Simulation summary

formula & symmetry & system & functional & remark & result \\
\hline
VCa3N3 & Cmcm & negative charge carriers (e⁻) & r2SCAN+SOC & The undoped crystal's own electrons and holes change the coefficient by 10 μV/K or more up to 10¹⁹ per cm³ at 900 K, and the second set's often at heavier doping and lower temperature too. Those values hang on the gap, and on giving electrons and holes the same relaxation time. r2SCAN usually makes a gap too narrow. HSE06 gives these bands a gap of 1.89 eV & thermopower at 900 K for a doping level of 1e+18 cm⁻³ -266 μV/K; thermopower at 900 K for a doping level of 1e+19 cm⁻³ -532 μV/K; thermopower at 900 K for a doping level of 1e+20 cm⁻³ -354 μV/K; thermopower at 900 K for a doping level of 1e+21 cm⁻³ -178 μV/K \\
La2TiVO6 & P21/c & - & r2SCAN+U and HSE06 & - & frequency of the strongest IR mode 366 cm-1; I_IR of the strongest band 1545 km/mol; sum of infrared (IR) band intensities 11841 km/mol; maximum polar-mode LO frequency ω_LO 662 cm-1 \\
BaCa2Sb2 & P-3m1 & at 300 K & r2SCAN+rVV10 & - & cubic force at classical thermal amplitudes (% of harmonic) 20; Γ_4ph as a percentage of Γ_total for heat-carrying phonons 10; coherences' conductivity κ_C as a percentage of total lattice thermal conductivity 1 \\
Hf3GeO8 & I-42m & negative charge carriers (e⁻) & HSE06+SOC & - & thermopower at 600 K for a doping level of 1e+18 cm⁻³ -773 μV/K; thermopower at 600 K for a doping level of 1e+19 cm⁻³ -575 μV/K; thermopower at 600 K for a doping level of 1e+20 cm⁻³ -378 μV/K; thermopower at 600 K for a doping level of 1e+21 cm⁻³ -192 μV/K \\
NdRbO2 & R-3m & temperature: 300 K & r2SCAN meta-GGA & - & median mean free path of heat-carrying phonons 14 nm; v_median of heat-carrying phonons 2.5 km/s; τ_median of heat-conducting phonons 7.2 ps \\
Al2Te2IBr & Cm & - & r2SCAN meta-GGA & - & rms displacement of Al along one axis at 0 K 5.7 pm; rms displacement of Al along one axis at 300 K 15.1 pm; rms displacement of Br along one axis at 0 K 6.2 pm; rms displacement of Br along one axis at 300 K 20.7 pm; rms displacement of Te along one axis at 0 K 4.5 pm; rms displacement of Te along one axis at 300 K 15.3 pm \\
AuCu2F8 & P-1 & temperature: 300 K & r2SCAN+rVV10 & - & cubic force at classical thermal amplitudes (% of harmonic) 21; Γ_4ph as a percentage of Γ_total for heat-carrying phonons 11; coherences' conductivity κ_C as a percentage of total lattice thermal conductivity 10 \\
Rb4SiTe4 & P42/nmc & temperature: 300 K & r2SCAN+rVV10 & - & upper cut-off frequency enclosing 50% of the integrated spectral thermal conductivity κ(ω) for 100 nm grains 24 cm-1; upper cut-off frequency enclosing 90% of the integrated spectral thermal conductivity κ(ω) for 100 nm grains 54 cm-1 \\
C22H24CuN4O4 & P-1 & - & r2SCAN+rVV10 and HSE06 & - & static k value 3.3 \\
ScGd3O6 & Cmc21 & - & r2SCAN meta-GGA & - & rms displacement u_rms of Gd along [100] at T = 298 K 0.069 Å; rms displacement of Gd along the b axis at 298 K 0.067 Å; rms thermal displacement of Gd atoms parallel to c at 298 K 0.066 Å; rms displacement u_rms of Sc along [100] at T = 298 K 0.076 Å; rms displacement of Sc along the b axis at 298 K 0.071 Å; rms thermal displacement of Sc atoms parallel to c at 298 K 0.061 Å \\
AuAsO2 & C2 & temperature: 600 K & r2SCAN+rVV10 & - & lattice thermal conductivity 1.1 W/(m K); monoisotopic lattice thermal conductivity 1.1 W/(m K); lattice thermal conductivity κ_L for 100 nm grains 1.0 W/(m K); phonon thermal diffusivity D_ph 0.50 mm²/s; volumetric specific heat at constant volume 2.24 MJ/(m³ K); heat-capacity-weighted anharmonic phonon linewidth as a percentage of frequency 6.5 \\
K2BeC4O8 & Pnma & temperature: 300 K & r2SCAN meta-GGA & - & a-axis κ_ph within one 100 nm crystallite 0.74 W/(m K); b-axis κ_ph within one 100 nm crystallite 0.85 W/(m K); lattice thermal conductivity κ_L of an individual 100 nm crystallite along the c axis 1.0 W/(m K) \\